Simulation summary

According to r²SCAN, intermetallic Ti3Ga2Al3 [#47] has a calculated band gap of 0.00 eV.